Fe21Al2B6 [Fm-3m] / r²SCAN / N(E_F): 0.60 per eV per atom
Sc4IrZn [F-43m] / r²SCAN / N(E_F): 0.89 per eV per atom
Ac2Fe2Si2C [C2/m] / r²SCAN / N(E_F): 0.18 per eV per atom
Pd3AgZn4 [Pmmm] / r²SCAN / N(E_F): 0.29 per eV per atom
Cu4BiP10 [R3m] / r²SCAN / N(E_F): 0.20 per eV per atom
Mn2CrTe6 [P-31m] / r2SCAN+rVV10 / N(E_F): 0.26 per eV per atom
BaAg2GaS4 [I222] / r²SCAN / N(E_F): 0.43 per eV per atom
ScPt6Zn5 [Cmmm] / r²SCAN / N(E_F): 0.25 per eV per atom
Mg6In5Ga [C2/m] / r²SCAN / N(E_F): 0.35 per eV per atom
PrZn11 [I4_1/amd] / r²SCAN / N(E_F): 0.23 per eV per atom
Sc2MgPd4Ga [P4/mmm] / r²SCAN / N(E_F): 0.51 per eV per atom
Ca3Rh2P2 [Pbcm] / r²SCAN / N(E_F): 0.22 per eV per atom
Ca3PdAu8 [R3m] / r²SCAN / N(E_F): 0.36 per eV per atom
HT-YbPdSb / r²SCAN / N(E_F): 0.91 per eV per atom
Sr3LaRh8 [R3m] / r²SCAN / N(E_F): 0.99 per eV per atom
Sc5Co4Au [P4/mmm] / r²SCAN / N(E_F): 0.35 per eV per atom
TiVRu [Cmcm] / r²SCAN / N(E_F): 0.41 per eV per atom
FrAm2F8 [C2/m] / r²SCAN / N(E_F): 0.90 per eV per atom
La5Ru2In [I4/mcm] / r²SCAN / N(E_F): 0.98 per eV per atom
Ti4Rh3Cu4 [Immm] / r²SCAN / N(E_F): 0.59 per eV per atom
YbBO2(OH) [P2_1/c] / r²SCAN / N(E_F): 0.096 per eV per atom
Au2SbTe [R-3m] / r²SCAN / N(E_F): 0.51 per eV per atom
Sc2TiAuN [P4/mmm] / r²SCAN / N(E_F): 0.55 per eV per atom
MgHfCo4 [F-43m] / r²SCAN / N(E_F): 1.20 per eV per atom
CaCu7O12 [Im-3] / r²SCAN / N(E_F): 0.41 per eV per atom
NiZnSb2 [P-3m1] / r²SCAN / N(E_F): 0.38 per eV per atom
Y2Ni2Cu [Immm] / r²SCAN / N(E_F): 0.56 per eV per atom
Ca2ReN3 [C2/c] / r²SCAN / N(E_F): 0.098 per eV per atom
Ag4HgCl7 [P-1] / r2SCAN+rVV10 / N(E_F): 0.36 per eV per atom
Sc2Zn3Sn [Fmmm] / r²SCAN / N(E_F): 0.53 per eV per atom
Ti2Ru5B4 [Pbam] / r²SCAN / N(E_F): 0.31 per eV per atom
NbCuSi [Pnma] / r²SCAN / N(E_F): 0.11 per eV per atom